First-principles data

crystal & system & theory & remark & result \\
\hline
an S vacancy with added Cl near the interface of amorphous HfO2 on monolayer WS2 & 1.5 Å into the monolayer WS2 from interface 1 & HSE06+D3(BJ) & one site in one model; its depth differs with its charge; this method missed its lab check & isotropic hyperfine coupling constant A$_{iso}$ of the 183W nucleus with the most spin density, charge state -2 -4.7 MHz \\
Se vacancy with added 2 F near the interface of amorphous Al2O3 on monolayer WSe2 & 1.6 Å into the monolayer WSe2 from interface 1 & HSE06+D3(BJ) & one site in one model; this method missed its lab check & isotropic hyperfine coupling constant A$_{iso}$ of the 183W nucleus with the most spin density, charge state -1 15.1 MHz \\